{"formula": "monoclinic Nb2LaO6", "sg": "C2/m", "xc": "SevenNet-l3i5 (machine-learned potential)", "remark": "without LO-TO splitting", "top zone-centre optical mode [1/cm]": 752}
{"formula": "tetragonal In4CuMg", "sg": "I4/mcm", "case": "neutral indium-site vacancy, 24-atom host supercell", "xc": "PBEsol", "average DOS within approximately ±0.4 eV of the Fermi level [states/eV per atom]": 0.381}
{"formula": "monoclinic In4Sr3Ge2", "sg": "C2/m", "xc": "WC", "remark": "doubtful: it includes the strain energy of another functional's geometry", "ΔE_f [eV atom⁻¹]": -0.54}
{"formula": "Mg2C3", "sg": "C2/m", "case": "Sb substituting for Mg, 1 in 24", "xc": "WC", "computed maximum gap around the Fermi energy [eV]": 1.034, "computed ε(lowest unoccupied) − ε(highest occupied) [eV]": 0.000}